At the r2SCAN+rVV10//rev-vdW-DF2 level, the decomposition of surface-bound H2 to 2 surface-bound hydrogen atoms on Rh(211) already carrying 7.5 O per nm² (lateral cell area: 1.07 nm²) (remark: the same calculation in rev-vdW-DF2 missed its lab check on clean surfaces' barriers; the slab's lower magnetic state isn't used) shows an activation energy (E_a) relative to the adsorbed reactant state of 0.01 eV, a reverse activation barrier from the separately adsorbed products of 0.38 eV and a TS energy shift, covered minus clean surface, gas-referenced of 0.26 eV. At the r2SCAN+rVV10//rev-vdW-DF2 level, the surface reaction N2O* → NO* + N* over Ru(0001) in the presence of 2.5 adsorbed acac groups per nm² (1.59 nm² cell, acac: acetylacetonate) (remark: the same calculation in rev-vdW-DF2 missed its lab check on clean surfaces' barriers) shows an activation energy (E_a) relative to the adsorbed reactant state of 0.36 eV, a reverse activation barrier from the separately adsorbed products of 2.00 eV and an apparent activation energy relative to the gas-phase reactant of -1.30 eV. At the r2SCAN+rVV10//rev-vdW-DF2 level, MoH2Cp2* → MoH2(Cp)* + (Cp)* on Mo(110) at a H precoverage of 11.4 nm⁻² (lateral cell area: 1.75 nm²) (remark: the same calculation in rev-vdW-DF2 missed its lab check on clean surfaces' barriers; an adsorbate's ring lies on the surface, and has nearly left its metal; an adsorbed state may be short-lived) shows an activation energy (E_a) relative to the adsorbed reactant state of 0.20 eV. At the optB88-vdW//rev-vdW-DF2 level, the elementary step CH2CHCH(CH2)O* + * → CH2CCH(CH2)O* + H* on Ir(100) (remark: the same calculation in rev-vdW-DF2 missed its lab check) shows an activation energy (E_a) relative to the adsorbed reactant state of 0.59 eV.